According to r2SCAN-D4//ωB97X-D3(BJ), the gas-phase dissociative ionization e⁻ + Si(NMe2)2(OMe) → Si(NMe2)(OMe) + NMe2⁺ (rearranged) + 2 e⁻ (remark: not checked against measurements) has a thermochemical threshold energy at 0 K of 7.90 eV.

At the rev-vdW-DF2 level, an ordered monolayer of the phosphonic acid C11H23O3P (R-PO(OH)2 → RPO3H* + ½ H2, R = undec-10-enyl) on bare Al(111) substrate (surface density 3.63 molecules per nm², 1 in each cell) (remark: this kind of calculation missed its lab check; such tilts were far too large) shows a tilt of the tails from the surface normal of 52 degrees.

At the HSE06 + transition-state theory with r2SCAN prefactors level, an O vacancy with two H inside, in amorphous GaZnO (cation ratio Ga:Zn = 2:1) (mean value over the sites) (remark: a learned potential made the glass; not checked against measurements) shows a log10 of the lowest-barrier hop's rate per second (charge 0, H moves among the metals, at 100 °C) of 1.9.

According to rev-vdW-DF2, the band of the wag of CH2 bonded to C and two Rh (one mode per cell) at the reacting site before the step Et* + H* → C2H6 (earlier: C2H6 dissociates at a bond to H) on bare Rh(111) (1.0 nm² cell) (remark: such values missed their lab check in r2SCAN+rVV10) has a harmonic wavenumber of 1187 cm-1.

According to r2SCAN, an O atom (bonded to 1 In and 3 Zn; 2.68 Å from the defect) at an O vacancy (charge +2; the missing O was bonded to 4 Zn; nearest metals Zn at 2.0 Å, Zn at 2.4 Å, Zn at 2.8 Å, Zn at 2.8 Å and Zn at 3.1 Å) in amorphous In-Zn oxide (In:Zn = 1:2) (remark: not checked against measurements; a learned potential made the glass; includes a lasting rearrangement of the glass; without the cell's charged background, about 0.2 eV higher per unit of positive charge; with the core hole its sign may differ) has an initial-state O 1s binding-energy shift (relative to its element's mean in the defect-free film) of 0.42 eV and an initial-state O 1s binding-energy shift (relative to the same atom without the defect) of 0.37 eV.

According to RPBE//rev-vdW-DF2, H2O adsorbed on Ru(0001) precovered with 2.9 CH2CHCH2 per nm² (1.02 nm² cell) (remark: the same calculation in rev-vdW-DF2 missed its lab check on clean surfaces; it binds differently on the clean surface) has a change in adsorption energy from the clean surface (positive if weaker) of 0.32 eV.

At the rev-vdW-DF2//r2SCAN+rVV10 level, niobium (110) surface, bare before adsorption, with 6.5 × 10¹⁴ F atoms/cm² adsorbed (0.92 nm² surface cell) (remark: r2SCAN+rVV10 missed its lab check on level shifts) shows a work function of 4.65 eV and a change in work function from the unmodified surface of -0.07 eV.

According to RPBE + harmonic transition-state theory on rescaled r2SCAN geometries and vibrations, H migration by the interstitial mechanism in WSi2 [I4/mmm] (no tunneling, in the fastest direction, within the (001) plane) (remark: not checked against measurements) has a log10 of the diffusivity in m²/s (100 °C) of -10.7, a log10 of the diffusivity in m²/s (400 °C) of -8.6, a log10 of the diffusivity in m²/s (800 °C) of -7.6, an activation energy of diffusion (Arrhenius slope at 400 °C) of 0.34 eV and a log10 of the diffusion prefactor D0 in m²/s (400 °C) of -6.0.